cubic perovskite KMgBr3 by r2SCAN => net magnetic moment 0.00 μB/atom
LuAgCu4S4 (space group P2/m) by HSE06 => net magnetic moment 0.00 μB/atom
RhTe (space group P6_3/mmc) by r2SCAN => bulk modulus 135 GPa
colquiriite-type LiSrFeF6 by r2SCAN+U => volume 13.5 Å³/atom
CeHfCo6B4 (space group P6/mmm), no spin by r2SCAN => theoretical band gap 0.00 eV
CsAuTeO5 (space group C2/m) by r2SCAN => formation energy -1.05 eV/atom
Th2N2Se (space group P-3m1) by HSE06 => net magnetic moment 0.00 μB/atom
SrHf2Se4 (space group Cmcm) by r2SCAN+rVV10 => formation energy -1.63 eV/atom
ZrMn2Pt3Sb3 (space group Imm2) by r2SCAN => largest atomic moment 4.26 μB, magnetisation 0.56 T, size of the spin polarisation at Fermi level 97 %, lead of parallel spins over the best other order 42 meV per magnetic atom
Cs2Ag2La2BrCl9 (space group C2) by r2SCAN+rVV10 => formation energy -2.14 eV/atom
RbKAu2Te2 (space group Pmma) by r2SCAN => density 6.00 g/cm³, energy above competing phases 1 meV/atom, cohesive energy 2.94 eV/atom
Li3SbS4 (space group I-42m) by HSE06 => theoretical band gap 3.40 eV